{"compound": "bixbyite In₂O₃ exposing an adsorbate-free (111) plane", "system": "surface In atom (bonded to 5 O, and to N of the adsorbate; 0.9 Å below the adsorbate-free surface's top heavy atom) beside intact adsorbed aniline, at a coverage of 0.56/nm²", "method": "HSE06 ΔSCF on r²SCAN+rVV10 geometries", "core-level In 3d5/2 binding-energy shift (relative to the substrate's own line) [eV]": -0.14}
{"compound": "α-cristobalite SiO2(101) with 2.4 OSiMe3 and 2.4 OH per nm²", "system": "In atom (bonded to 3 Cl, and to O of the surface) of intact adsorbed InCl3, coverage 0.61 per nm²", "method": "r²SCAN ΔSCF on r²SCAN+rVV10 geometries", "remark": "not checked against measurements; one of several forms of this termination", "core-level In 3d5/2 binding-energy shift (relative to In bonded to 3 Cl in gaseous InCl3) [eV]": -2.19, "initial-state part of the In 3d5/2 shift (relative to In bonded to 3 Cl in gaseous InCl3) [eV]": -1.26, "final-state (screening) part of the In 3d5/2 shift (relative to In bonded to 3 Cl in gaseous InCl3) [eV]": -0.93}